{"compound": "PtSi₃P₂", "space_group": "P1", "method": "r²SCAN", "calculated band gap [eV]": 0.7}